Calculated properties

Compound; Symmetry; System; Functional; Remark; Result
SnBi₂As₂S₇; Cm; -; DFT (LDA); doubtful: the gap is so narrow that the bands may be crossed or inverted; calculated band gap 0.07 eV
RuI3; P-31m; sheet, 2 layers; HSE06+D3(BJ); -; largest local spin magnetic moment μ_spin 0.848 Bohr magnetons